MgZn2-type HoRe2 by r²SCAN -> rms displacement along one axis at 0 K (Ho) 0.030 Å, rms displacement along one axis at 0 K (Re) 0.028 Å